Formula; System; Method; Remark; Result
hafnon (HfSiO4); substitutional germanium on the hafnium site (Ge_Hf), charge -1, spin 1/2, about C2v symmetry, nucleus: O with 1 Si at 1.60 Å and 1 Hf at 2.01 Å, 2.64 Å from the atom with the most spin, mean of 2 alike; r2SCAN on HSE06 geometries; "this charge is never the stable one; in a test radical the isotropic part was over 25% off the all-electron value"; "isotropic ¹⁷O hyperfine coupling a -12.4 MHz; axial ¹⁷O hyperfine coupling b (A∥ = a + 2b) -4.44 MHz"
a-SiO2 (4.1 OH/nm²); "C atom (in C3H7Cl2Si; bonded to 3 H and C) of the adsorbed product of the step O-H* + Si(nPr)Cl3 → O-Si(nPr)Cl2* + HCl, adsorbed at an areal density of 0.69/nm²"; PBEsol ΔSCF on r2SCAN+rVV10 geometries; "its lab check passed, but had no case like this; one small patch, and a learned potential made the glass; the surface is metastable, as it has a lower form; the product may have lower forms"; core-level C 1s binding energy (from the vacuum level of the adsorbate-free surface, calibrated to one measured line) 290.07 eV